DFT results

1. Rh(111) (clean surface), surface Rh atom (bonded to 9 Rh, and to C and Ni of the adsorbate; 0.2 Å above the adsorbate-free surface's top heavy atom; one of 2 alike) beside the adsorbed product of the step Ni(CO)4 → Ni(CO)3* + CO*, θ = 1.01 nm⁻²: r²SCAN ΔSCF on r²SCAN+rVV10 geometries (remark: its lab check passed, but had no case like this; the product may have lower forms) EB(Rh 3d5/2) (EF = 0, calibrated to one experimental line) 307.47 eV, Rh 3d5/2 CLS relative to the substrate component 0.25 eV, initial-state contribution to the Rh 3d5/2 core-level shift relative to the substrate peak -0.05 eV, final-state (screening) contribution to the Rh 3d5/2 binding energy shift from the substrate line 0.30 eV